Computed values

| Formula | Space group | System | Theory | Remark | Thermoelectric power at 300 K and a carrier density of 1e+21 cm⁻³ [μV/K] |
|---|---|---|---|---|---|
| Nb3LaO9 | P2_1/m | valence-band holes | HSE06 + spin-orbit coupling | The holes are so heavy that they may hop rather than move in bands, which the calculation assumes | 195 |